DFT results

magnesium hafnate [No. 161] by r²SCAN (on a learned potential's structures, which DFT didn't relax again where its forces were small, with any size correction from that potential's own relaxations) => E_m (O vacancy, 3D) 0.95 eV
Ti4As2O11 [No. 15] by r²SCAN (on a learned potential's structures, which DFT didn't relax again where its forces were small, with any size correction from that potential's own relaxations) (remark: here with no correction for the supercell's size) => E_m (O vacancy, 3D) 1.45 eV
In5Gd3O12 [No. 230] by r²SCAN (on a learned potential's structures, which DFT didn't relax again where its forces were small, with any size correction from that potential's own relaxations) (remark: here with no correction for the supercell's size) => E_m (O vacancy, 3D) 0.45 eV
CuGa2O4 [I41/amd], ion: O, by: vacancy, directions: 3 by r²SCAN+U (on a learned potential's structures, which DFT didn't relax again where its forces were small, with any size correction from that potential's own relaxations) => E_m (O vacancy, 3D) 0.71 eV